r2SCAN+rVV10 and r2SCAN run on orthorhombic Bi1 Sb1 Sr2 Zn1 (space group No. 36) finished: second-order elastic constant C44 = 16.5 GPa, second-order elastic constant C55 = 29.1 GPa, second-order elastic constant C66 = 34.2 GPa